orthorhombic potassium thioantimonate by r2SCAN meta-GGA -> net magnetic moment μ 0.00 μ_B/atom
CdIn4P4Se in R3m, rhombohedral by r2SCAN+rVV10 -> net magnetic moment μ 0.00 μ_B/atom